Computed values

formula & symmetry & case & functional & remark & energy of substitution [eV] \\
\hline
Zr2Sn3S5Se5 & P3m1 & Br substituting for S (site 3 of 5), 1 in 15 & HSE06+D3(BJ) & doubtful: it includes the strain energy of another functional's geometry & 0.23 \\
Sc$_2$C & P$\bar{3}$m1 & lead on the scandium site, 1 of 18 replaced & PET-MAD-S 1.6 (machine-learned potential) & - & 1.37 \\
CoPt2 & I4/mmm & Ni substituting for Pt, 1 in 18 & MACE-MPA-0 (machine-learned potential) & - & 0.12 \\
Sc$_2$Mn$_3$Al & R$\bar{3}$m & magnesium on the scandium site, 1 of 8 replaced & MS-PBEl & doubtful: it includes the strain energy of another functional's geometry & 0.81 \\
lacroixite (NaAlPO₄F) & - & phosphorus-site silicon, 1 in 4 & r2SCAN & - & 1.46 \\
As$_4$S$_3$Te$_3$ & - & bismuth on the tellurium site (6-fold site) in a sheet, 1 of 6 replaced & r2SCAN+D3(BJ) & doubtful: it includes the strain energy of another functional's geometry & 0.67 \\
epsilon-InSe & - & vanadium on the selenium site (site 1 of 2), 1 of 16 replaced & r2SCAN+rVV10 & - & 3.62 \\
marcasite-type NiSe2 & Pnnm & Cu substituting for Ni, 1 in 8 & PBEsol & - & 0.63 \\
Mg$_2$HfIn & P4/mmm & tungsten on the hafnium site, 1 of 8 replaced & BEEF-vdW & - & 2.01 \\
Ag2HPO4 & P3112 & Hg substituting for Ag (5-fold site), 1 in 6 & PBEsol & - & 0.19 \\
ScZrRuIn & P4mm & hafnium on the scandium site, 1 of 8 replaced & r2SCAN+D3(BJ)-ATM & - & 0.56 \\
FeAl$_2$ & P4/mmm & ruthenium on the iron site, 1 of 8 replaced & PBEsol & - & -0.42 \\
Ga$_4$As$_3$Bi & C2 & aluminum on the gallium site (next to 2 As and 2 Bi), 1 of 24 replaced & LDA & doubtful: it includes the strain energy of another functional's geometry & -0.14 \\
Pt$_8$In$_2$P & Cmmm & silver on the indium site, 1 of 6 replaced & PET-MAD-S 1.6 (machine-learned potential) & - & 1.86 \\
Zr$_2$VAl$_3$ & R$\bar{3}$m & zinc on the aluminum site, 1 of 12 replaced & PBEsol & - & 0.33 \\
alpha-Cu$_3$V$_2$O$_8$ & - & manganese on the copper site (4-fold site), 1 of 6 replaced & r2SCAN & - & -2.67 \\